First-principles data

4H-SiC in P63mc, hexagonal, Ga-Ga pair (Ga_Si–Ga_Si), 4H polytype, charge -1, spin 1/2, on the hexagonal site of Si and the hexagonal site of Si, about Cs symmetry, nucleus: C with 4 Si at 1.87 to 1.89 Å, 2.99 Å from the atom with the most spin, mean of 2 alike | HSE06 | ¹³C hyperfine tensor eigenvalue with the smallest absolute value: -0.06 MHz | ¹³C hyperfine principal value A2 (intermediate in magnitude): -0.52 MHz | largest-magnitude principal value of the ¹³C hyperfine tensor: 9.04 MHz | core spin-polarisation contribution to the ¹³C Fermi contact term: -3.44 MHz